Formula, System, Functional, Shortest bond from adsorbate Bi to surface Cu [Å]
BiMe3 adsorbed on bare Cu(111), "molecular adsorbate, areal density 1.14 nm⁻²", r²SCAN+rVV10, 2.82